Computed values

## AlBeB, (110) thin film, about 9 Å thick, with thallium in place of the outermost aluminum
DFT-PBE results
work function: 4.43 eV

## rammelsbergite (nickel diarsenide) (Pnnm, orthorhombic), substitutional aluminum impurity at the nickel site, dopant: Al, 12.5%
DFT-PBEsol results
lattice constant a: 4.766 Å
lattice constant b: 5.820 Å
lattice constant c: 3.572 Å
mean distance from the doped site to its 6 nearest neighbours: 2.514 Å
change in volume per atom: 2.837 %